DFT results

With r2SCAN+rVV10, we obtain for Hf2ReS3Se3 in Cm a formation energy of -1.14 eV/atom. With MACE-MPA-0 (machine-learned potential), we obtain for PtCo2NiGe4 (platinum cobalt nickel germanide) in Pm a formation energy of -0.31 eV/atom. With HSE06+BSE, we obtain for Te2O2SeS in Pm ((001) plane strained biaxially by -1%) a median energy of the optical transitions of 4.199 eV. Calculations on Cs3SO4H in P-43m with PBEsol (remark: without LO-TO splitting) yield a highest zone-center phonon of 1030 cm-1. Calculations on Sr2CdH6 in I4/mmm with r2SCAN yield a density of 4.188 g/cm³, a mean distance to the nearest neighbour of 2.161 Å, a lattice constant a of 4.090 Å, a lattice constant c of 13.93 Å and a mean distance from the Sr site to its 4 nearest neighbours of 2.435 Å. With HSE06, we obtain for the Mo-Cr-Mn compound Mo2CrMn in Fm-3m a density of states within about 0.2 eV of the Fermi level of 0.576 states/eV per atom, a mean Fermi velocity of 4.218 10⁵ m/s, a shear modulus (Hill average) of 137.1 GPa, a Young's modulus (Hill average) of 354.6 GPa, an elastic constant C11 of 482.0 GPa and an elastic constant C12 of 187.4 GPa. With HSE06, we obtain for Mn2Fe3Al4 in P-3m1 (remark: doubtful) a magnetic moment of 1.16 μB/atom. Calculations on In2B2N3P in R3m with r2SCAN+rVV10 yield a formation energy of -0.07 eV/atom. With PBEsol, we obtain for AlMnNi2C (aluminum manganese nickel carbide) in P4/mmm a formation energy of -0.27 eV/atom. Calculations on Ta3HgN (tantalum mercury nitride) in Cmcm (at the lattice parameters of Ta3ZnN) with PBEsol yield a density of states within about 0.2 eV of the Fermi level of 0.444 states/eV per atom. With N12-SX, we obtain for α-WO3 in P4/nmm (+1.5% [001]/[100] shear strain) a computed smallest direct gap of 1.998 eV, an energy relative to the unstrained cell of 0.637 meV/atom and a shear stress of 0.982 GPa. In experiments on unstrained WO3 (P21/c), the smallest direct gap is 3.5 eV (direct optical gap, photoelectrochemical). With HISS, we obtain for SrMoFeP2 (strontium molybdenum iron phosphide) in I-4m2 (up-up-down spin configuration) a magnetic moment of 0.19 μB/atom. Calculations on BaCrF6 (barium chromium fluoride) in Fm-3m with r2SCAN (remark: doubtful: the run may have ended in a false, metastable or unconverged electronic or spin state) yield a density of states within about 0.2 eV of the Fermi level of 1.008 states/eV per atom and a spin polarisation near the Fermi level of 100 %. With r2SCAN+D3(BJ), we obtain for PtNO2F6 in Cmmm (+1.6% strain along the [010] axis, no transverse cell relaxation) a mean distance to the nearest neighbour of 1.673 Å, a shortest distance from F to its first shell of neighbours of 1.896 Å and a longest distance from F to its first shell of neighbours of 1.913 Å. With PBEsol, we obtain for MgCoCu2B (magnesium cobalt copper boride) in P4/mmm a volume of 11.7 Å³/atom. With TASK, we obtain for TiSeO in P31 an electron effective mass of 1.54 m_e.